Computed values

Task: estimate the HSE06 result for CaGa2As2O7 [R32, no. 155].
Answer: electron effective mass 1.52 m_0

Q: What does PBEsol give for BaIrIn2 (110) [Cmcm, no. 63] (4.1 Å film) (remark: doubtful)?
A: The work function is 3.37 eV.

Q: What does LDA give for CsHgBrCl2 [P2_1/m, no. 11] (remark: doubtful: it includes the strain energy of another functional's geometry)?
A: The formation energy is -1.33 eV per atom.

Q: What does LDA give for Ir substituting for Ga in zinc-blende GaAs [F-43m] (1 in 16) (remark: doubtful: it includes the strain energy of another functional's geometry)?
A: The ΔE_sub is 2.74 eV.

Task: estimate the HSE06+D3 result for Ag4BiSb3O4S4 [I4mm, no. 107].
Answer: atomic volume 16.7 Å³ per atom

Task: estimate the PBEsol result for TaNbWMo3 [P21/m].
Answer: frequency of the lowest Γ-point optical mode (negative values denote imaginary frequencies) 93.99 cm⁻¹

Q: What does r2SCAN give for substitutional Hf on the Ti site in TiV2N [P4/nmm, no. 129] (1 in 8) (remark: doubtful)?
A: The ΔE_sub is 0.31 eV.

Task: estimate the PBEsol result for the (010) surface of CdSbO2Cl [P21/m] (10.0 Å film).
Answer: computed smallest direct gap 2.685 eV